Simulation summary

1. scheelite-type zirconium germanate: DD-r2SCANH with spin-orbit coupling excess of the smallest direct bandgap over the fundamental bandgap at the DD-r2SCANH level 0.17 eV
2. LiBiO2 in Ibam: DD-r2SCANH with spin-orbit coupling excess of the smallest direct bandgap over the fundamental bandgap at the DD-r2SCANH level 0.01 eV
3. Li3OI in Cmcm: DD-r2SCANH with spin-orbit coupling excess of the smallest direct bandgap over the fundamental bandgap at the DD-r2SCANH level 0.11 eV
4. Sr3BN3 in P4/mmm: DD-r2SCANH with spin-orbit coupling excess of the smallest direct bandgap over the fundamental bandgap at the DD-r2SCANH level 0.01 eV